{"formula": "YMg5Ag intermetallic", "sg": "Cmcm, no. 63", "xc": "DFT (r2SCAN)", "real dielectric function ε1(633 nm)": -16, "dielectric loss factor ε″ at 633 nm wavelength": 18}
{"formula": "La5SbS4", "sg": "I4/mmm, no. 139", "xc": "r2SCAN+rVV10", "real dielectric function ε1(633 nm)": 0.75, "dielectric loss factor ε″ at 633 nm wavelength": 3.1}
{"formula": "In3Cu2NiZr2Hf", "sg": "Amm2, no. 38", "xc": "DFT (r2SCAN)", "real dielectric function ε1(633 nm)": 3.4, "dielectric loss factor ε″ at 633 nm wavelength": 21}
{"formula": "Y2ScZn3 intermetallic", "sg": "P-3m1, no. 164", "xc": "DFT (r2SCAN)", "real dielectric function ε1(633 nm)": 4.1, "dielectric loss factor ε″ at 633 nm wavelength": 17}
{"formula": "silver antimonide Ag4Sb", "sg": "I4/m, no. 87", "xc": "DFT (r2SCAN)", "real dielectric function ε1(633 nm)": -9.6, "dielectric loss factor ε″ at 633 nm wavelength": 23}
{"formula": "BaZn2In intermetallic", "sg": "R3m, no. 160", "xc": "DFT (r2SCAN)", "real dielectric function ε1(633 nm)": -4.1, "dielectric loss factor ε″ at 633 nm wavelength": 6.3}
{"formula": "Nb2RuAl3 intermetallic", "sg": "P63/mmc, no. 194", "xc": "DFT (r2SCAN)", "real dielectric function ε1(633 nm)": -0.44, "dielectric loss factor ε″ at 633 nm wavelength": 25}
{"formula": "In2Cu2Pd2TiZr", "sg": "P-4m2, no. 115", "xc": "DFT (r2SCAN)", "real dielectric function ε1(633 nm)": 2.5, "dielectric loss factor ε″ at 633 nm wavelength": 13}
{"formula": "Sc5As4S", "sg": "I4/m, no. 87", "xc": "DFT (r2SCAN)", "real dielectric function ε1(633 nm)": 9.7, "dielectric loss factor ε″ at 633 nm wavelength": 10}
{"formula": "CuGe2P3", "sg": "Imm2, no. 44", "xc": "DFT (r2SCAN)", "real dielectric function ε1(633 nm)": 20, "dielectric loss factor ε″ at 633 nm wavelength": 8.9}
{"formula": "BaIr2Zn2 intermetallic", "sg": "I4/mmm, no. 139", "xc": "DFT (r2SCAN)", "real dielectric function ε1(633 nm)": 5.8, "dielectric loss factor ε″ at 633 nm wavelength": 31}
{"formula": "Zr2Ta intermetallic", "sg": "Cm, no. 8", "xc": "DFT (r2SCAN)", "real dielectric function ε1(633 nm)": -6.0, "dielectric loss factor ε″ at 633 nm wavelength": 16}
{"formula": "Y2ZnGa5 intermetallic", "sg": "I4mm, no. 107", "xc": "DFT (r2SCAN)", "real dielectric function ε1(633 nm)": -17, "dielectric loss factor ε″ at 633 nm wavelength": 39}
{"formula": "BaRu4Sn6 intermetallic", "sg": "I-42m, no. 121", "xc": "DFT (r2SCAN)", "real dielectric function ε1(633 nm)": 15, "dielectric loss factor ε″ at 633 nm wavelength": 16}
{"formula": "MgAu2Ge", "sg": "P21/m", "xc": "DFT (r2SCAN)", "real dielectric function ε1(633 nm)": -7.5, "dielectric loss factor ε″ at 633 nm wavelength": 29}
{"formula": "CaRhZn2Ga intermetallic", "sg": "Imm2, no. 44", "xc": "DFT (r2SCAN)", "real dielectric function ε1(633 nm)": -7.7, "dielectric loss factor ε″ at 633 nm wavelength": 11}